First-principles data

[PET-OMat-S (machine-learned potential)] In3GaN4 in Cm, (010) surface, 5.2 Å film: E_surf = 1.31 J m-2
[DFT (PBEsol)] YFe2Si2 (yttrium iron silicide) in No. 139, (100) face, thickness t = 7.8 Å (remark: doubtful): E_surf = 2.62 J m-2
[SevenNet-0+D3(BJ) (machine-learned potential)] SrSnN2 in P4/nmm, (100) surface, 6.0 Å film: E_surf = 1.08 J m-2
[SevenNet-0+D3(BJ) (machine-learned potential)] GaAlP2 (gallium aluminum phosphide) in No. 156, (11-20) face, thickness t = 7.7 Å: E_surf = 0.99 J m-2
[DFT (PBEsol)] hexagonal palladium silicide, (10-10) face, thickness t = 11.2 Å: E_surf = 1.72 J m-2
[r²SCAN+D3(BJ)] cadmium sulphide in No. 194, (11-20) face, thickness t = 15.3 Å (remark: doubtful: it includes the strain energy of another functional's geometry): E_surf = 0.71 J m-2
[PET-OMat-S+D3(BJ) (machine-learned potential)] Sc3AlN4 (scandium aluminum nitride) in No. 166, (11-20) face, thickness t = 4.7 Å: E_surf = 3.38 J m-2
[r2SCAN meta-GGA] gallium(III) phosphide, (110) face, thickness t = 3.8 Å (remark: doubtful: it includes the strain energy of another functional's geometry): E_surf = 0.71 J m-2 [expt.: surface energy = 1.9 J/m² (zinc-blende, (110) face)]
[DFT (PBE)] alpha-iron, (111) face, thickness t = 10.6 Å: E_surf = 2.74 J m-2 [expt.: Fe (δ, Im-3m): mean surface energy = 2.22 J/m² (high temperature, printed temperature unit doubtful)]
[r2SCAN meta-GGA] HfTiN (hafnium titanium nitride) in No. 65, (010) face, thickness t = 14.9 Å: E_surf = 2.80 J m-2
[DFT (PBE)] silicon dioxide in No. 82, (110) face, thickness t = 12.5 Å: E_surf = 1.57 J m-2 [expt.: SiO2 (amorphous): mean surface energy = 0.259 J/m² (296 K, heat of solution)]
[rigid-ion Morse (force field)] MgZnO2 (magnesium zinc oxide) in No. 156, (11-20) face, thickness t = 8.2 Å: E_surf = 1.27 J m-2
[DFT (PBE)] C40 NbSi2 in P6222, (0001) surface, 8.8 Å film (remark: doubtful: it includes the strain energy of another functional's geometry): E_surf = 2.25 J m-2
[DFT-LDA] chalcopyrite copper gallium selenide, (110) face, thickness t = 5.9 Å (remark: doubtful: it includes the strain energy of another functional's geometry): E_surf = 0.55 J m-2
[r2SCAN meta-GGA] HfPtGe2 in Pmn21, (100) surface, 3.9 Å film (remark: doubtful: it includes the strain energy of another functional's geometry): E_surf = 1.26 J m-2
[DFT (PBEsol)] W2MoSi6 (tungsten molybdenum silicide) in No. 69, (110) face, thickness t = 5.9 Å: E_surf = 2.76 J m-2
[PET-OMAD-S (machine-learned potential)] WMo2Si6 (tungsten molybdenum silicide) in No. 21, (001) face, thickness t = 19.6 Å: E_surf = 1.82 J m-2
[rev-vdW-DF2] rock-salt InP in Fm-3m, (110) surface, 9.8 Å film: E_surf = 0.80 J m-2 [expt.: InP (F-43m): surface energy = 0.86 J/m² ((110) face, fracture surface energy)]
[DFT (PBEsol)] L12 Fe3Ni in Pm-3m, (111) surface, 4.0 Å film: E_surf = 2.53 J m-2
[PET-OMat-S (machine-learned potential)] CrB-type calcium monosilicide, (100) face, thickness t = 4.5 Å: E_surf = 0.79 J m-2
[DFT (PBE)] titania(B), (001) face, thickness t = 19.0 Å: E_surf = 0.39 J m-2 [expt.: TiO2 (rutile, P42/mnm): mean surface energy = 2.2 J/m² (surface enthalpy)]
[DFT (PBEsol)] Sc2SeTe2 in No. 187, (11-20) face, thickness t = 4.4 Å (remark: doubtful: it includes the strain energy of another functional's geometry): E_surf = 0.54 J m-2
[PBE+D3(BJ)] rock-salt aluminum arsenide in No. 225, (001) face, thickness t = 8.0 Å (remark: doubtful: it includes the strain energy of another functional's geometry): E_surf = 0.83 J m-2
[DFT-LDA] Ir4Pt intermetallic in No. 87, (110) face, thickness t = 4.3 Å (remark: doubtful: it includes the strain energy of another functional's geometry): E_surf = 3.86 J m-2